Computed values

compound; symmetry; functional; result
Ca2CuGa3; Pmm2; r²SCAN; "unscreened Drude plasma frequency ħω_p 5.52 eV; smallest principal value of unscreened ħω_p 4.11 eV; lowest plasmon energy 12.75 eV; Q_LSP (−ε′/ε″) at 633 nm 0.27; solar absorptance at zero transmittance 35 %; daylight transmittance of a 10 nm film 32 %"
Cu₃EuPd₂; No. 191; r²SCAN; "mean Bader effective charge QB of Eu 1.40 e; mean Bader effective charge QB of Pd -0.58 e; mean Bader effective charge QB of Cu -0.08 e"
CaGe₂Zn₆; No. 123; r²SCAN; "unscreened Drude plasma frequency ħω_p 6.16 eV; smallest principal value of unscreened ħω_p 5.91 eV; lowest plasmon energy 13.32 eV; Q_LSP (−ε′/ε″) at 633 nm 0.20; solar absorptance at zero transmittance 35 %; daylight transmittance of a 10 nm film 17 %"
CdF₄Tl₂; No. 139; r²SCAN; "in-plane (ab) electron effective mass 0.52 m_e; c-axis electron effective mass 0.71 m_e"
PuSe; R-3m; r²SCAN; "second-order elastic constant C11 113 GPa; second-order elastic constant C12 14.5 GPa; second-order elastic constant C13 54.8 GPa; second-order elastic constant C33 108 GPa; second-order elastic constant C44 73.5 GPa; second-order elastic constant C14 -32.2 GPa"
C14H8Mn2N12W; P-1; r²SCAN+rVV10; "electron effective mass for density of states calculations 3.4 m_e; effective density of states in the conduction band at room temperature 1.6e+20 cm⁻³; ΔE to next CB (same spin) 0.11 eV; hole mass 11 m_e; hole density-of-states effective mass 9.0 m_e; VB effective density of states at room temperature 6.7e+20 cm⁻³"
Li3CeBi2S6; C2/m; r²SCAN; "electron effective mass for density of states calculations 1.4 m_e; effective density of states in the conduction band at room temperature 4e+19 cm⁻³; ΔE to next CB (same spin) 0.12 eV; E_CBM(opposite spin) − E_CBM 0.22 eV; hole density-of-states effective mass 24 m_e; VB effective density of states at room temperature 2.9e+21 cm⁻³"
CoNbNiZn; No. 216; r²SCAN; E_f -0.22 eV per atom
stannite Ag₂CdSe₄Sn; -; r²SCAN+rVV10; "Ag 4d orbital occupancy per atom 9.8; silver 4d band centre (filled states only, valence band top at zero) -3.37 eV; Cd 4d orbital occupancy per atom 10; cadmium 4d band centre (filled states only, valence band top at zero) -8.57 eV; Sn 5s orbital occupancy per atom 1.3; tin 5s band centre (filled states only, valence band top at zero) -8.44 eV"
Ba₆Fe₈S₁₅; No. 87; r²SCAN; "G-modulus 23.4 GPa; elastic modulus 60.1 GPa; Poisson's coefficient ν 0.28; D_calc 4.30 g/cc; bulk modulus of elasticity 46.2 GPa; elastic anisotropy index Aᵁ 0.21"
C₁₀H₁₂N₂NiO₆S₂; No. 2; r²SCAN+rVV10; "opposite-spin valence band edge below the VBM 0.15 eV; energy of the other spin channel's band edge above the conduction band minimum 0.02 eV"
AgGaAl; P3m1; r²SCAN; "spectral width of the indefinite-permittivity range 0.00 eV; mean interband ε″ (800–2500 nm) 72"
Au₅CoZn₆; No. 12; r²SCAN; "mean Bader basin volume V_Bader of Co 13.2 Å³; mean Bader basin volume V_Bader of Au 19.8 Å³; mean Bader basin volume V_Bader of Zn 11.5 Å³"
FeMn₂S₄; No. 74; r²SCAN; "mean Bader effective charge QB of Mn 1.30 e; mean Bader effective charge QB of Fe 1.31 e; mean Bader effective charge QB of S -0.98 e"
O₈P₂SnSr; No. 147; r²SCAN; "principal EFG component Vzz at the P site -3.18 ×10²¹ V/m²; EFG asymmetry parameter η at the P site 0.00"
RbDySnCl6; P312; r²SCAN+rVV10; "electron effective mass for density of states calculations 2.8 m_e; effective density of states in the conduction band at room temperature 1.2e+20 cm⁻³; gap to the next-higher conduction band 0.08 eV; hole mass 7.2 m_e; hole density-of-states effective mass 7.6 m_e; VB effective density of states at room temperature 5.3e+20 cm⁻³"
GaRh₂Zn₆; No. 12; r²SCAN; "interband imaginary permittivity ε″ at 0.5 eV 63; interband imaginary permittivity ε″ at 0.75 eV 50; interband imaginary permittivity ε″ at 1 eV 25; interband imaginary permittivity ε″ at 1.25 eV 15; interband imaginary permittivity ε″ at 1.5 eV 12; interband imaginary permittivity ε″ at 2 eV 16"
AgLuSe₂; No. 19; r²SCAN; "principal EFG component Vzz at the Ag site 6.77 ×10²¹ V/m²; EFG asymmetry parameter η at the Ag site 0.22; principal EFG component Vzz at the Lu site 2.67 ×10²¹ V/m²; EFG asymmetry parameter η at the Lu site 0.83; magnitude of the Lu quadrupole coupling constant 225 MHz; maximum lutetium nuclear quadrupole resonance (NQR) frequency 44.8 MHz"
CaMgPdAg; F-43m; r²SCAN; "mean Bader effective charge QB of Ca 1.34 e; mean Bader effective charge QB of Mg 1.47 e; mean Bader effective charge QB of Pd -1.63 e; mean Bader effective charge QB of Ag -1.18 e"
Pd₃Pt₄V; No. 12; r²SCAN; "second-order elastic constant C44 126 GPa; second-order elastic constant C55 80.1 GPa; second-order elastic constant C66 123 GPa; second-order elastic constant C15 -23.4 GPa; second-order elastic constant C25 -6.1 GPa; second-order elastic constant C35 19.1 GPa"
C₁₀H₅IO₃; No. 2; r²SCAN+rVV10; "effective mass of holes at 5° to the b-axis 1.5 m_e; effective hole mass 3° away from the [10−1] direction 6.5 m_e"
Au₄In₃Y; No. 166; r²SCAN; "In 5p orbital occupancy per atom 2.2; DOS-weighted average of E − EF over occupied In 5p states -3.81 eV"
Ag₃Mg₂O₆Sb; No. 151; r²SCAN; valence-band separation Ev1 − Ev2 0.00 eV
Ag₅Al; No. 10; r²SCAN; "L* 90; redness (a*) 3; CIELAB b* 7; chroma (C*ab) 8"
Al₄CaZr; No. 216; r²SCAN; "reflectance at 450 nm 58 %; reflectance at 550 nm 57 %; reflectance at 633 nm 59 %; reflectance at 650 nm 57 %"
Ca₆Co₃O₁₂Rh; No. 2; r²SCAN+U; μ_Rh -0.73 μB
Cl₅KU; No. 15; HSE06; magnitude of the largest U magnetic moment within atomic spheres 1.86 μB
Ag₆Au₂Sb; No. 71; r²SCAN; "shortest Ag–Ag distance 2.83 Å; minimum Ag–Au interatomic distance 2.90 Å; minimum Ag–Sb interatomic distance 2.96 Å"
MgRh₆Ti₅; No. 71; r²SCAN; "mean Bader effective charge QB of Mg 1.59 e; mean Bader effective charge QB of Ti 1.48 e; mean Bader effective charge QB of Rh -1.49 e"
Bi₂ErK₃Te₆; No. 12; r²SCAN+rVV10 shifted to the HSE06 gap; "n(589 nm, E ⊥ ab) 3.17; refractive index for 589 nm light polarised parallel to the a-axis 4.01; refractive index for 589 nm light polarised parallel to the b-axis 4.01"
Cl₁₂LiV₅; No. 12; HSE06; magnitude of the largest V magnetic moment within atomic spheres 2.49 μB
AuCs₄Se; No. 141; r²SCAN; "principal EFG component Vzz at the Cs site -5.74 ×10²¹ V/m²; EFG asymmetry parameter η at the Cs site 0.90; magnitude of the Cs quadrupole coupling constant 0.476 MHz; maximum cesium nuclear quadrupole resonance (NQR) frequency 0.093 MHz; principal EFG component Vzz at the Se site 1.02 ×10²¹ V/m²; EFG asymmetry parameter η at the Se site 0.00"